Computed values

Formula; Space group; System; Functional; Remark; Energy relative to the P21/m structure [meV/atom]
CaSnS2; P4/nmm; started as Pmn21; PET-OMat-S (machine-learned potential); -; 0.08
CaAs2; C2/m; -; LDA; doubtful: it includes the strain energy of another functional's geometry; 105.4